Computed values

Mo at the Σ9 (221)[1-10] symmetric tilt grain boundary in fcc Cu, one solute atom per 0.77 nm² by r2SCAN (remark: this method missed its lab check) → segregation energy at the preferred site with respect to the substitutional position in bulk Cu (negative = exothermic) -0.20 eV